Calculated properties

At the DFT (PBEsol) level, Ta2Nb4Mo3W3 in Cm shows a bulk modulus of 246 GPa.
According to MS-PBEl, Mg6ZnSi in Pm-3 has a volume of 20.3 Å³/atom.
At the r2SCAN meta-GGA level, Y2GaSi2 in P4/mbm shows a formation energy of -0.75 eV/atom.
At the HSE06 hybrid DFT level, V4C3 in C2/m shows a formation energy of -0.61 eV/atom.